crystal, space group, system, theory, remark, result
HfMn₆Sn₆, P6/mmm, -, r2SCAN, -, magnetization M 1.56 μB per atom
Ba₆NNa₂P, P3̄m1, -, rev-vdW-DF2, -, theoretical energy band gap 0.00 eV
Cs₄SSeTe₄Tl₄, P1̄, -, r2SCAN, -, Se–neighbour distance averaged over the 2 closest atoms 2.735 angstrom
Ce2Ru2Al, Cmce, "(010) surface, 9.9 Å film", r2SCAN, -, density of states within about 0.2 eV of the Fermi energy 2.321 states/eV per atom
β-moly disilicide, -, "gold dopant on a silicon site, sublattice concentration 1/18", HSE06, -, theoretical largest spacing between adjacent energy levels near the Fermi level 0.211 eV; theoretical energy gap between occupied and unoccupied states 0.000 eV
Zr3NbPd2, P4/mmm, "(110) surface, 9.5 Å film", r2SCAN, -, work function 3.89 eV
calcium hafnium oxide (CaHfO₃), Imma, "neutral hafnium monovacancy, 30-atom supercell", vdW-DF, -, M_tot per cell 4 μ_B; highest spin magnetic moment among all atomic sites 0.565 μ_B
NiSeSi, Pca2₁, -, r2SCAN, doubtful: the gap is so narrow that the bands may be inverted, reciprocal of the direction-averaged inverse hole effective mass 0.369 m_0